First-principles data

Crystal	Space group	Functional	Result
Mn₂Ti₃S₈	C2/m	HSE06	calculated minimum vertical gap between the valence and conduction bands 0.67 eV
ordered TiBr₀.₅Cl₁.₅	Pmn2₁	r2SCAN+U+rVV10	net magnetization 0.00 Bohr magnetons per atom
Li₂Pt(OH)₆ (lithium hexahydroxyplatinate)	P2₁/c	r2SCAN	Vzz(Li) 0.137 ×10²¹ V/m²; ηQ(Li) 0.49; magnitude of the Li quadrupole coupling constant 0.133 MHz; max. NQR freq. (Li) 0.069 MHz
Tl₃Mn₂Br₂Cl₅	I4/mmm	r2SCAN+U+rVV10	energy above the convex hull 9 meV/atom; density 5.39 g/cm³; formation energy with SOC -1.291 eV atom⁻¹
RbNa(NH2)2	Pnma	r2SCAN+rVV10	average Bader charge of Rb 0.83 e; average Bader charge of Na 0.84 e; average Bader charge of N -1.40 e; average Bader charge of H 0.28 e
YbPt₄Hg	F-43m	r2SCAN	net magnetization 0.07 Bohr magnetons per atom
ScB₃O₆	C2	r2SCAN	elastic stiffness constant C11 124 GPa; elastic stiffness constant C12 96.0 GPa; elastic stiffness constant C13 75.2 GPa; elastic stiffness constant C22 95.4 GPa; elastic stiffness constant C23 54.2 GPa; elastic stiffness constant C33 264 GPa
Rb₅AgO₂(CO₃)	Pmm2	r2SCAN+rVV10	hole mass along the a-axis 0.76 mₑ; hole mass parallel to the c-axis 28 mₑ; hole effective mass along the b axis 29 mₑ
Ba₆PdS₅	C2/m	HSE06	calculated band-gap energy 2.11 eV
Lu₅Si₃C	P6₃/mcm	r2SCAN	real part of the dielectric function at 633 nm 5.8; imaginary relative permittivity (2nk) at 633 nm 13
ordered Mg₀.₂₅Zn₀.₇₅CO₃	R-3	r2SCAN shifted to the HSE06 gap	refractive index extrapolated to infinite wavelength 1.73; ε∞ 2.99; refractive index at a wavelength of 589 nm 1.75; long-wavelength birefringence 0.202; birefringence at a wavelength of 589 nm 0.212; V-number 64
Y₂PtZn	P2₁/m	r2SCAN	shear modulus 23.8 GPa; Young's modulus 65.1 GPa; Poisson's ratio (μ) 0.37; density 8.04 g/cm³; bulk modulus 80.2 GPa; universal elastic anisotropy index 1.2
SrLa₃NiCoO₈	Pm	r2SCAN+U	electron band mass 3.30 mₑ
CoAuSnSe3	Cmcm	r2SCAN	N(EF) with SOC 0.27 per eV per atom
Tm₂Pd₂Pb	P4/mbm	r2SCAN	ρλ along the worst axis 18.6 ×10⁻¹⁶ Ω m²
LuRhIn	Pnma	r2SCAN	average Bader charge of Lu 1.61 e; average Bader charge of Rh -1.59 e; average Bader charge of In -0.02 e
La₃Pd₄Si₂	C2/m	r2SCAN	width of the energy range where the principal components of Re ε differ in sign 0.00 eV; average interband ε₂ between 800 and 2500 nm 31
MgPtZn₂	Pnma	r2SCAN	5d-projected electron count per Pt site in the occupied bands 9.5; centroid of the occupied Pt 5d PDOS (EF = 0) -3.57 eV; 3d-projected electron count per Zn site in the occupied bands 10; centroid of the occupied Zn 3d PDOS (EF = 0) -7.31 eV
AcFePoO₆	P-31c	r2SCAN+U	Fe–O nearest-neighbor distance 2.03 angstrom; Po–O nearest-neighbor distance 2.04 angstrom; Ac–O nearest-neighbor distance 2.55 angstrom
Ta₂Ga₂Al	C2/c	r2SCAN	cell volume per atom 15.8 A^3/atom
CaNbF₇	P2₁/m	HSE06	calculated minimum vertical gap between the valence and conduction bands 6.85 eV; calculated energy gap including spin-orbit interaction 6.77 eV
Ag₇Zn₂InSb₂	Cmmm	r2SCAN	magnitude of the In quadrupole coupling constant 21.4 MHz; max. NQR freq. (In) 3.49 MHz; Vzz(Sb) -2.92 ×10²¹ V/m²; ηQ(Sb) 0.01; magnitude of the Sb quadrupole coupling constant 38.4 MHz; max. NQR freq. (Sb) 11.5 MHz
C₃H₇ClFN	P2₁/c	r2SCAN+rVV10	Vzz(N) -2.55 ×10²¹ V/m²; ηQ(N) 0.41; magnitude of the N quadrupole coupling constant 1.26 MHz; max. NQR freq. (N) 1.08 MHz; Vzz(Cl) 3.50 ×10²¹ V/m²; ηQ(Cl) 0.32
Pd8AgTe2	Cm	r2SCAN	Pd–Te nearest-neighbor distance 2.58 angstrom; Pd–Ag nearest-neighbor distance 2.73 angstrom